Calculated properties

rev-vdW-DF2 on r2SCAN+rVV10 geometries predicts that the reaction B-C + NH3 → B-NH2 + H-C of one molecule with one B-C bond in amorphous Si<sub>28</sub>B<sub>24</sub>N<sub>54</sub>C<sub>8</sub>H<sub>10</sub> cell representing SiBCN with 8 at.% H (at one 1.62 Å bond picked as typical, with the attacked B bonded to 2 N and 1 C, and the leaving C to 3 B and 1 Si at angles of 104°, 113° and 133° to the bond) (remark: barely checked against measurements; the glass is a bond-switching model; other bonds change too; this glass's gap and easiest reactions may be those of defects; probably about 0.2 eV too low, to judge by coupled cluster on molecules; includes the molecule's move from another atom, where it may react more easily) has a reaction barrier measured from the molecule's most stable state beside the bond of 2.88 eV.
HSE06 ΔSCF on r2SCAN+rVV10 geometries predicts that a C atom (in C4H14HfN3; bonded to 3 H and N; one of 4 alike) of the adsorbed product of the step O-Hf(C5H5)(NMe2)2* + NH3 → O-Hf(NH2)(NMe2)2* + CpH (earlier: HfCp(NMe2)3 binds at O-H and loses NMe2 as HNMe2) on α-cristobalite SiO2(101) with 4.9 single silanols per nm² (coverage 0.61 per nm²) (remark: not checked against measurements; the product may have lower forms) has a C 1s core-level shift relative to C bonded to 3 H and one N in gas-phase CpHf(NMe2)3 of 0.10 eV.
HSE06 ΔSCF on r2SCAN+rVV10 geometries gives a surface Al atom (bonded to 5 O; 1.4 Å below the adsorbate-free surface's top heavy atom) beside intact adsorbed WF6 on hydroxyl-terminated α-Al<sub>2</sub>O<sub>3</sub>(0001) at a bridging OH coverage of 15.3 nm⁻² (coverage 0.73 per nm²) (remark: its lab check passed, but had no case like this; its calibration, in a metal, may not carry over; a bond of the surface opens) an Al 2p3/2 BE (vs. E<sub>vac</sub> of the adsorbate-free surface, one-point calibration to experiment) of 77.94 eV.
r2SCAN+rVV10 predicts that pseudomorphic Mo on clean Ti-terminated TiN(111) (1 monolayer) (remark: the slab's magnetism may be an artefact) has an electronic work function (EWF) of 4.73 eV, a min. distance, first deposited layer to substrate titanium atoms of 2.65 angstrom, a Bader charge q per atom, first atomic layer of -0.54 e, a layer-resolved Hirshfeld spin moment per atom of the top layer, absolute value of 0.00 Bohr magnetons and a d-band center of the top layer relative to the Fermi level of 0.19 eV.
LAK + Boltzmann transport with a constant mean free path predicts that β-LiPb (r2SCAN structure) (remark: not checked against measurements; the lattice has imaginary phonons at 295 K in one or more functionals) has a transverse orbital magnetoresistance Δρ/ρ at Bλ = 100 T nm (averaged over three axes) of 1.9 %, a transverse orbital magnetoresistance Δρ/ρ at Bλ = 1000 T nm (averaged over three axes) of 35 %, a longitudinal orbital MR ratio [ρ(B) − ρ(0)]/ρ(0) at Bℓ = 100 T nm, three-axis mean of 0.59 % and a longitudinal orbital MR ratio [ρ(B) − ρ(0)]/ρ(0) at Bℓ = 1000 T nm, three-axis mean of 9.6 %.
HSE06 hybrid DFT gives a substitutional Rh impurity at the In site (Rh<sub>In</sub>) in bixbyite In<sub>2</sub>O<sub>3</sub> (in its lowest form at each charge) (remark: the supercell may bias an open shell's anisotropy; not checked against measurements) a ΔE^f (q = +2, E<sub>F</sub> = E<sub>v</sub>, hydrostatic, ΔV/V<sub>0</sub> = -1.5%) of -64 meV, a ΔE^f (q = +2, E<sub>F</sub> = E<sub>v</sub>, hydrostatic, ΔV/V<sub>0</sub> = +1.5%) of 56 meV, a strain-induced change in formation energy of the defect in charge state +2 with the Fermi level at the valence band maximum, most favourable orientation, (001) biaxial strain of -2% of -54 meV, a strain-induced change in formation energy of the defect in charge state +2 with the Fermi level at the valence band maximum, most favourable orientation, (001) biaxial strain of +2% of 72 meV, a change in defect formation energy at -1% strain under uniaxial stress along [110] for charge state +2, most favorable orientation, Fermi level at the VBM of -36 meV and a change in defect formation energy at +1% strain under uniaxial stress along [110] for charge state +2, most favorable orientation, Fermi level at the VBM of -2 meV.
r2SCAN + T-matrix and Boltzmann transport predicts that a substitutional Y impurity (Y<sub>Si</sub>) in diamond cubic Si [#227] (charge +1, Y relaxed off the site, no free-carrier scattering, 1e20 defects/cm³) (remark: this method missed its lab check on dopants that give free carriers; rough, as its electronic state depends on the k-points; sensitive to a small gap between the defect's levels) has an average inverse relaxation time for phonon-defect scattering at 1 THz (force-constant change ΔK only) of 0.37 ns⁻¹, an average inverse relaxation time for phonon-defect scattering at 1.5 THz (force-constant change ΔK only) of 2.1 ns⁻¹, an average inverse relaxation time for phonon-defect scattering at 2 THz (force-constant change ΔK only) of 10 ns⁻¹, an average inverse relaxation time for phonon-defect scattering at 3 THz (force-constant change ΔK only) of 73 ns⁻¹, an average inverse relaxation time for phonon-defect scattering at 4 THz (force-constant change ΔK only) of 200 ns⁻¹ and an average inverse relaxation time for phonon-defect scattering at 6 THz (force-constant change ΔK only) of 140 ns⁻¹.
rev-vdW-DF2 predicts that *AlClI<sub>2</sub> → *AlClI + *I on Al<sub>3</sub>Ti(110) (Al-terminated) (remark: this method missed its lab check) has an activation energy from the adsorbed reactant of 0.05 eV and an E<sub>TS</sub> relative to the gas-phase reactant of -2.28 eV.